Formula; Symmetry; Functional; Bulk modulus [GPa]
AgAuIn4; #123; DFT (PBEsol); 62
CoIn2; #123; SevenNet-0 (machine-learned potential); 95
Be2Hg4Te5Se; #8; MACE-MPA-0+D3(BJ) (machine-learned potential); 48
Mg2Zn4S5Te; #143; hybrid DFT (HSE06); 63